First-principles data

DFT (r2SCAN) gives rhombohedral C4 W5 [R-3m, no. 166] a crystal density of 16.04 g/cm³, a decomposition energy ΔE_d (compound minus competing phases) of 80 meV/atom, a crystal binding energy relative to isolated atoms of 7.89 eV/atom and an electronic density of states at the Fermi level N(E_F) of 0.24 per eV per atom. DFT (r2SCAN) predicts that triclinic C1 N2 O4 Pr2 Si1 [P-1, no. 2] has a crystal density of 5.05 g/cm³ and a decomposition energy ΔE_d (compound minus competing phases) of -27 meV/atom.